| Compound | Case | Method | Remark | Bader charge of the reacting Nb atom at the transition state [e] | Bader charge of the reacting C atom at the transition state [e] | Bader charge of the reacting Cl atom at the transition state [e] |
|---|---|---|---|---|---|---|
| bare Nb(110) | etch step CH3Cl(g) → CH3 (on 3 Nb) + Cl (on 3 Nb) (CH3Cl breaking its C-Cl bond), 1.23 nm² cell | r2SCAN+rVV10 | a structure isn't fully relaxed | 0.09 | -0.04 | -0.60 |